Calculated properties

Mn3FeCo4 (space group Pmm2) | MACE-MPA-0 (machine-learned potential) | arithmetic mean of the Voigt and Reuss shear moduli: 82.23 GPa | E_VRH: 212.5 GPa | largest normal-mode wavenumber at the simulation cell's Brillouin-zone center: 219.9 cm⁻¹ | ΔE_mix vs. Pmm2 Mn3Fe5 and Pmm2 Mn3Co5: -4.197 meV/atom | Poisson's ratio (Voigt–Reuss–Hill average): 0.292 | v_L (polycrystal): 5.630 km s⁻¹
RhCu3Al6 (space group P3m1) | PET-MAD-S 1.6 (machine-learned potential) | arithmetic mean of the Voigt and Reuss shear moduli: 76.18 GPa | E_VRH: 188.1 GPa | C11: 213.7 GPa | C12: 77.66 GPa | C13: 47.26 GPa | C33: 293.2 GPa
AgIn2SbTe2 (space group Cmc21) | PBEsol | arithmetic mean of the Voigt and Reuss shear moduli: 13.59 GPa | E_VRH: 36.52 GPa | Poisson's ratio (Voigt–Reuss–Hill average): 0.344 | v_L (polycrystal): 3.127 km s⁻¹ | transverse wave speed c_T in a polycrystalline solid: 1.526 km s⁻¹ | elastic-constant Debye temperature T_D: 157.7 K
AlN (space group Fm-3m) | r²SCAN | arithmetic mean of the Voigt and Reuss shear moduli: 244.0 GPa | E_VRH: 566.7 GPa | C11: 477.0 GPa | C12: 179.7 GPa | C44: 340.1 GPa | Poisson's ratio (Voigt–Reuss–Hill average): 0.161 [experimental value: AlN (P63mc): shear modulus 137 GPa (ceramic, 298 K), Young's modulus 310 GPa (ceramic, 99.8% pure), Poisson's ratio 0.25 (ceramic, hot-pressed)]
ScMg2Cu2 (space group P-1) | r²SCAN (remark: doubtful: a reported test of magnetic order or of stability may not show what is said of it) | arithmetic mean of the Voigt and Reuss shear moduli: 27.31 GPa | E_VRH: 72.24 GPa
Co10CuNi (space group Cm) | EAM (force field) | arithmetic mean of the Voigt and Reuss shear moduli: 66.84 GPa | E_VRH: 178.5 GPa | largest normal-mode wavenumber at the simulation cell's Brillouin-zone center: 316.5 cm⁻¹ | Poisson's ratio (Voigt–Reuss–Hill average): 0.336 | v_L (polycrystal): 5.535 km s⁻¹ | transverse wave speed c_T in a polycrystalline solid: 2.753 km s⁻¹
Mg2Zn3S3O2 (space group P1) | MACE-MPA-0+D3(BJ) (machine-learned potential) | arithmetic mean of the Voigt and Reuss shear moduli: 27.38 GPa | E_VRH: 73.67 GPa | largest normal-mode wavenumber at the simulation cell's Brillouin-zone center: 478.2 cm⁻¹ | ΔE_mix vs. C2 Mg2Zn3O5 and C2 Mg2Zn3S5: 28.42 meV/atom | Poisson's ratio (Voigt–Reuss–Hill average): 0.345 | v_L (polycrystal): 5.549 km s⁻¹
gamma′-Fe3PtN | PET-OMat-S (machine-learned potential) | arithmetic mean of the Voigt and Reuss shear moduli: 60.35 GPa | E_VRH: 162.4 GPa | C11: 269.6 GPa | C12: 128.1 GPa | C44: 54.26 GPa | Poisson's ratio (Voigt–Reuss–Hill average): 0.346
Ca2Ir2RuAu (space group C2/m) | PET-OMat-S (machine-learned potential) | arithmetic mean of the Voigt and Reuss shear moduli: 47.23 GPa | E_VRH: 126.5 GPa | Poisson's ratio (Voigt–Reuss–Hill average): 0.339 | v_L (polycrystal): 4.148 km s⁻¹ | transverse wave speed c_T in a polycrystalline solid: 2.046 km s⁻¹ | elastic-constant Debye temperature T_D: 257.6 K
Mg4W3TeO16 (space group C2) | PET-OMat-S+D3(BJ) (machine-learned potential) | arithmetic mean of the Voigt and Reuss shear moduli: 74.27 GPa | E_VRH: 189.1 GPa | largest normal-mode wavenumber at the simulation cell's Brillouin-zone center: 881.4 cm⁻¹ | ΔE_mix vs. P2/c MgWO4 and P2/c MgTeO4: -1.827 meV/atom | Poisson's ratio (Voigt–Reuss–Hill average): 0.273 | v_L (polycrystal): 6.104 km s⁻¹
Hf2AgCu (space group P4mm) | MACE-MPA-0 (machine-learned potential) | arithmetic mean of the Voigt and Reuss shear moduli: 55.85 GPa | E_VRH: 146.2 GPa | C11: 189.8 GPa | C12: 104.6 GPa | C13: 102.7 GPa | C33: 153.2 GPa
LaYTa2O8 (space group C2) | MACE-MPA-0+D3(BJ) (machine-learned potential) | arithmetic mean of the Voigt and Reuss shear moduli: 66.64 GPa | E_VRH: 173.8 GPa | largest normal-mode wavenumber at the simulation cell's Brillouin-zone center: 782.6 cm⁻¹ | ΔE_mix vs. C2/c YTaO4 and C2/c LaTaO4: 10.03 meV/atom | Poisson's ratio (Voigt–Reuss–Hill average): 0.304 | v_L (polycrystal): 5.580 km s⁻¹
LiMgCl2Br (space group P21/m) | PET-OMat-S (machine-learned potential) | arithmetic mean of the Voigt and Reuss shear moduli: 10.73 GPa | E_VRH: 26.44 GPa | Poisson's ratio (Voigt–Reuss–Hill average): 0.232 | v_L (polycrystal): 3.443 km s⁻¹ | transverse wave speed c_T in a polycrystalline solid: 2.033 km s⁻¹ | elastic-constant Debye temperature T_D: 234.8 K
Al3SbAs2 (space group Cmcm) | MACE-MPA-0 (machine-learned potential) | arithmetic mean of the Voigt and Reuss shear moduli: 28.97 GPa | E_VRH: 76.57 GPa | largest normal-mode wavenumber at the simulation cell's Brillouin-zone center: 283.7 cm⁻¹ | ΔE_mix vs. P63/mmc AlAs and P63/mmc AlSb: 9.548 meV/atom | Poisson's ratio (Voigt–Reuss–Hill average): 0.322 | v_L (polycrystal): 4.756 km s⁻¹
Sc6Bi3SbTe2 (space group C2) | MACE-MPA-0 (machine-learned potential) | arithmetic mean of the Voigt and Reuss shear moduli: 36.73 GPa | E_VRH: 91.52 GPa | largest normal-mode wavenumber at the simulation cell's Brillouin-zone center: 196.3 cm⁻¹ | ΔE_mix vs. C2/c Sc3Sb2Te and C2/c Sc3Bi2Te: 0.955 meV/atom | Poisson's ratio (Voigt–Reuss–Hill average): 0.246 | v_L (polycrystal): 4.048 km s⁻¹
ScTa4Fe5 (space group P4/mmm) | PET-OMat-S (machine-learned potential) | arithmetic mean of the Voigt and Reuss shear moduli: 67.75 GPa | E_VRH: 180.7 GPa | C11: 284.8 GPa | C12: 133.8 GPa | C13: 133.6 GPa | C33: 259.2 GPa